Rh2ZnSn4 [R-3m], neutral Sn interstitial, 28-atom cell | r2SCAN | density of states within about 0.4 eV of the Fermi level: 0.372 states/eV per atom
orthorhombic CdHg3S2Se2 [Amm2] | PET-MAD-S 1.6 (machine-learned potential) | shear modulus (Hill average): 13.43 GPa | Young's modulus (Hill average): 37.01 GPa | highest zone-centre vibration of the computed cell: 260.8 cm⁻¹ | Poisson's ratio (Hill average): 0.378 | longitudinal speed of sound in a polycrystal: 3.122 km/s | transverse speed of sound in a polycrystal: 1.384 km/s